First-principles data

Be₂MoC₂ (space group P6₃/mmc, no. 194)
functional: DFT-r2SCAN
magnetic moment per atom: 0.0 μ_B/atom